Calculated properties

hydroxylated α-Al2O3(0001), with 15.3 bridging OH per nm², reaction O-H* + Zr(NEtMe)4 → O-Zr(NEtMe)3* + HNEtMe (first ligand exchange), 1.37 nm² cell
functional: r²SCAN+rVV10
H-N distance at the transition state (a bond that the reaction forms): 1.21 Å
Zr-O distance at the transition state (a bond that the reaction forms): 2.20 Å
O-H distance at the transition state (a bond that the reaction breaks): 1.31 Å
Zr-N distance at the transition state (a bond that the reaction breaks): 2.29 Å
lower bound on the transition state's imaginary frequency: 297 cm-1

amorphous SiO$_{2}$ surface bearing 4.1 OH groups per nm², reaction [C2H2N3]* + Hf(NMe2)4 → NMe2* + [C2H2N3]Hf(NMe2)3 (Hf(NMe2)4 = tetrakis(dimethylamido)hafnium) at a full inhibitor layer of 1,2,4-triazole (bound by triazole + OH* → C2H2N3* + H2O; 3.4 per nm²), less one molecule per cell,, 1.45 nm² cell, gas at 10 Pa
functional: transition-state theory on ωB97M-V//r²SCAN+rVV10
remark: not checked against measurements; one patch of a glass that a learned potential made; the slab has a lower form; with estimated vibrations
log10 of the rate constant of the reaction from the adsorbed state in s⁻¹ (250 °C): 9.7

aqueous cleavage of the Ge-Ge bond of Ge(GeH3)(OH)2-GeH3 (a cluster model of germanium) by acid hydrolysis with H3O⁺, 3 further explicit waters, etchant at 1 mol/L, an alternative to the lowest path found, associative path
functional: ωB97M-V/C-PCM//B3LYP-D4
remark: this method missed its lab check; probably too high, as the hydronium must stay beside the bond; ωB97M-V's barriers for Ge and SiGe are far above those from measured etch rates
Gibbs energy barrier at 25 °C (largest rise from the reactants or any minimum reached first): 196.7 kJ/mol

non-crystalline InGaZnO$_{4}$, O atom (neighbours Ga at 1.89 Å (which has 4 O), Zn at 1.98 Å (4 O), Zn at 2.07 Å (4 O), In at 2.24 Å (5 O); 3.23 Å from the defect) at an O vacancy (charge +2; the missing O was bonded to 1 In, 1 Ga and 1 Zn; nearest metals Zn at 2.0 Å, Ga at 2.3 Å, In at 2.5 Å, Ga at 3.1 Å and Ga at 3.3 Å), 1 eV broadening, energy scale calibrated to ZnO's measured peak
functional: r²SCAN with a full core hole
remark: not checked against measurements; a learned potential made the glass
peak cross-section of the O K-edge absorption (1st of 3 peaks): 1.27 Mb
peak cross-section of the O K-edge absorption (2nd of 3 peaks): 0.91 Mb
peak cross-section of the O K-edge absorption (3rd of 3 peaks): 0.45 Mb

Pca2₁ HfO$_{2}$ with 12.5% Sc on cation sites, compensated by vacancies on 3.12% of O sites, (001) film at -2% biaxial strain, one quasi-random Hf28Sc4O62 cell
functional: r²SCAN+rVV10
mean Born effective charge of Sc: 3.94 e
mean Born effective charge of Hf: 5.15 e
mean Born effective charge of O: -2.58 e

180° ferroelectric domain wall parallel to (010) in the polar orthorhombic (Pca2_1) phase of ZrO$_{2}$, with the tetragonal pattern kept and the polar layers in register, strained across the polar axis by 0% along a and -3% along b
functional: r²SCAN+rVV10
remark: not checked against measurements
wall energy: 420.9 mJ/m²
barrier for the whole wall to move one step (with oxygen staying in its cation tetrahedron): 16.3 mJ/m²
field that removes the barrier for the whole wall to move at 0 K (with oxygen staying in its cation tetrahedron): 1.3 MV/cm
change in polarization across the wall (with oxygen staying in its cation tetrahedron): 120.8 μC/cm²
expansion across the wall: 13 pm

the (41-51) twin boundary in WC-type TaN
functional: RPBE
remark: not checked against measurements; a lower structure may exist
work of separation: 2.32 J/m²

otherwise H-covered Si(001)-2×1, reaction SiH3* → SiH* + H2(g) (elimination from an adsorbed fragment; the group's H leaves with one of its own H atoms) at the two atoms of one dimer (Si-SiH3 and Si-H), 2.36 nm² cell
functional: ωB97M-V//r²SCAN+rVV10 with a CCSD(T) cluster correction
remark: not checked against measurements
reaction energy (to the separated products): 2.18 eV
reaction energy (to the adsorbed products, before desorption): 2.12 eV
desorption energy of the gaseous product: 0.06 eV

SiC (No. 186), Si primary knock-on atom (PKA), 4H polytype, on one of the polytype's inequivalent sites, bonded to 4 C, 192-atom cell at 0 K, kicked about 3° off the line of one of its bonds, away from that neighbour, 69° from pointing at a bonded neighbour, 69° from the c axis, on a line that passes 1.6 Å from the C atom 3.2 Å ahead, one trajectory after a recoil of 24.8 eV
functional: r²SCAN molecular dynamics
distance of the struck atom from its site (at 38.94 fs): 2.85 Å
distance of the struck atom from its site (at 55.05 fs): 3.07 Å
distance of the struck atom from its site (at 84.29 fs): 3.00 Å
distance of the struck atom from its site (at 123.28 fs): 3.34 Å
distance of the struck atom from its site (at 185.01 fs): 3.89 Å
distance of the struck atom from its site (at 275.99 fs): 3.63 Å

gaseous ZrMe(OMe), name: methoxo(methyl)zirconium
functional: PBE0-D3(BJ)//ωB97X-D3(BJ)
remark: not checked against measurements; a ground state's spin is unsure
vertical ionization energy: 6.23 eV
adiabatic ionization energy: 5.87 eV
vertical electron affinity: 0.45 eV
adiabatic electron affinity: 0.53 eV

threefold-coordinated Ge site (two Ge neighbors, one O neighbor) with F added to its dangling bond near the HfO$_{2}$/Ge(001) boundary, 0.3 Å into the Ge from interface 2, the lower (001) face of Ge against HfO2
functional: HISS
remark: one site in one model; the site was built around H, so may be tight; a lower structure may be missing; not checked against measurements
binding energy (positive if bound) relative to a free F atom (charge 0 before and after): 4.48 eV
binding energy (positive if bound) relative to a free F atom (Fermi level at the VBM of Ge): 4.48 eV
binding energy (positive if bound) relative to a free F atom (Fermi level at mid-gap of Ge): 4.29 eV
binding energy (positive if bound) relative to a free F atom (Fermi level at the CBM of Ge): 3.82 eV

TiSi$_{2}$ (No. 70), C54 structure, axes b < a < c, in shear on (001) along [010], other stresses relaxed
functional: RPBE
true shear stress (at 21% shear strain): 18.5 GPa

Mo(N(CH3)2)2 adsorbed on Mo(111)
functional: RPBE//rev-vdW-DF2
remark: the same calculation in rev-vdW-DF2 missed its lab check
formation energy (against Mo(s), CH4(g), NH3(g) and H2(g)): 3.08 eV

gas-phase reaction InH2(NEtMe) → InH + HNEtMe
functional: ωB97M-V//PBE0-D3(BJ)
remark: not checked against measurements
reaction enthalpy at 298 K: 23.5 kJ/mol
Gibbs energy of reaction at 298 K and 1 bar: -20 kJ/mol
Gibbs energy of reaction at 500 K and 1 bar: -49 kJ/mol
Gibbs energy of reaction at 700 K and 1 bar: -77 kJ/mol

SiO$_{2}$ on Si$_{0.75}$Ge$_{0.25}$(001) coherently strained to Si, Si dangling bond (backed by two Si and one Ge, a model of the Pb1 centre) near the interface, 1.0 Å into the Si0.75Ge0.25 from interface 1, total charge 0, reaction: Si-H + H2O → Si-OH + H2
functional: HSE06
remark: one path at one site in one model; not checked against measurements
forward barrier: 2.15 eV

fluorine interstitial (F_i) in a-In-Ga-Zn-O with In:Ga:Zn = 5:1:3, at a site where it rests at charge -1 as a fluoride ion, with F bonded to In at 2.23 Å, In at 2.23 Å, Zn at 2.38 Å, Fermi level at the conduction band minimum, against ½F2
functional: r²SCAN
remark: a learned potential made the glass; not checked against measurements; one site in one model
formation energy (charge -1): -2.86 eV

reaction [VO$_{2}$(H$_{2}$O)$_{4}$]⁺ + H$_{3}$PO$_{4}$ ⇌ [VO$_{2}$(H$_{3}$PO$_{4}$)(H$_{2}$O)$_{3}$]⁺ + H$_{2}$O in aqueous solution, ligand, in any protonation state: phosphate
functional: r²SCAN-D4/SMD//B3LYP-D4 with no outer waters
remark: not checked against measurements, and ωB97M-V/SMD's mean absolute error on binding constants is 8.1 log units
log10 of the equilibrium constant at 25 °C: 1.5

bare Ge(100) p(2×2) surface with tilted dimers, C atom (in C9H24HfN3; bonded to 3 H and C; C-C 1.51 Å; one of 2 alike) of the adsorbed product of the step Hf(NEtMe)4 → Hf(NEtMe)3* + NEtMe*, coverage 0.78 per nm²
functional: r²SCAN ΔSCF on r²SCAN+rVV10 geometries
remark: its lab check passed, but had no case like this; the product may have lower forms
core-level C 1s binding energy (from the vacuum level of the adsorbate-free surface, calibrated to one measured line): 289.59 eV

atomic H adsorbed on bare hexagonal La2O3(0001), coverage 0.83 per nm²
functional: r²SCAN+rVV10
net Bader charge on the adsorbate: 0.52 e
vacuum level shift on adsorption: 0.62 eV
magnitude of the adsorbate's Hirshfeld spin moment: 0.06 μB

the reaction SiHF2* → SiHF* + F* on Si-terminated PtSi(011) (axes b < a < c)
functional: r²SCAN+rVV10//rev-vdW-DF2
remark: the same calculation in rev-vdW-DF2 missed its lab check
activation barrier from the adsorbed reactant: 0.66 eV

O substituting for one Cu atom at a depth of 1.0 Å in Al-terminated θ-CuAl$_{2}$(001), O relaxes off the site
functional: r²SCAN+rVV10 on rescaled rev-vdW-DF2 geometries
remark: the same calculation in rev-vdW-DF2 missed its lab check on pure metals
substitution energy (O taken from gaseous H2O minus H2, Cu returned to solid Cu): -1.07 eV

bare (0001) face of ruthenium, tricarbonyl(trimethylenemethane)ruthenium adsorbed on a full inhibitor layer of bis(dimethylamino)dimethylsilane (bound by SiMe2(NMe2)2 → SiC6H17N2* + ½ H2; 1.9 per nm²), less one molecule per cell,, 1.57 nm² cell, gas at 10 Pa
functional: transition-state theory on rev-vdW-DF2//r²SCAN+rVV10
remark: not checked against measurements; with estimated vibrations
log10 of the equilibrium fractional coverage by the intact molecule, ignoring reactions (250 °C): 0.0

reaction [NbF$_{5}$(OH)]⁻(aq) ⇌ [NbOF$_{5}$]²⁻(aq) + H⁺(aq)
functional: r²SCAN-D4/SMD//B3LYP-D4 with no outer waters and a literature proton hydration energy
remark: the same calculation in ωB97M-V/SMD missed its lab check; the method's mean absolute error on like measurements is 4.0 log units
pKa at 25 °C: 5.5

SiH adsorbed on Rh(211) precovered with 20.6 Si per nm², 1.07 nm² cell
functional: r²SCAN+rVV10//rev-vdW-DF2
remark: the same calculation in rev-vdW-DF2 missed its lab check on clean surfaces; the surface itself rearranges; the layer rearranges into a lower form than its reference; the layer has a lower arrangement that the search missed; the slab's lower magnetic state isn't used
formation energy (against SiH4(g) and H2(g)): -0.45 eV
change in adsorption energy from the clean surface (positive if weaker): 2.48 eV